DFT results

formula; symmetry; system; theory; remark; spin density integrated over the atom's Voronoi cell [electrons]
monoclinic hafnium dioxide; P2₁/c; substitutional Lu on the Hf site (Lu_Hf), charge +1, spin 1, about C1 symmetry, nucleus: O with 3 Hf at 2.05 to 2.15 Å, 2.66 Å from the atom with the most spin; r²SCAN on HSE06 geometries; a lower, rearranged state exists; 0.076
zinc-blende SiGe; -; substitutional Pd on the Si site (Pd_Si), an ordered alloy, charge +1, spin 1/2, about C3v symmetry, nucleus: Si with 4 Ge at 2.39 to 2.41 Å, 6.19 Å from the atom with the most spin, mean of 3 alike; r²SCAN on HSE06 geometries; sensitive to the k-mesh; 0.033